DFT results

Task: estimate the HSE06-D3(BJ)//r²SCAN+rVV10 result for the reaction O-H* + O-Pd(hfac)* → (O)2Pd* + Hhfac (later ligand exchange; following O-H* + Pd(hfac)2 → O-Pd(hfac)* + Hhfac; the grafted Pd is bonded to one O and one OH of the surface) on OH-covered a-SiO2 with 4.1 OH sites per nm² (lateral cell size 1.45 nm²) (remark: r2SCAN+rVV10 missed its lab check on barriers; may be largely strain; one patch of a glass that a learned potential made).
Answer: activation barrier (from the start of the path) 1.45 eV and reverse barrier (from the adsorbed products) 0.08 eV